Calculated properties

- CrRhTe2 (P-3m1, no. 164): r²SCAN magnetic moment 0.00 μB/atom
- Ag3NbS4 (Pmn21, no. 31): HSE calculated band-gap energy 2.03 eV
- KNaSr3Ir8Si8 (P4/nmm, no. 129): r2SCAN+rVV10 ρ 8.83 g cm⁻³, E_compound − E_competing phases 19 meV per atom, crystal binding energy relative to isolated atoms 5.91 eV per atom, electronic DOS g(EF) 0.28 per eV per atom
- (0001) TlSbO3 surface (R-3, no. 148): r2SCAN+rVV10 semilocal ionisation potential IP = E_vac − EV 5.39 eV, electron affinity χ from a semilocal functional 2.71 eV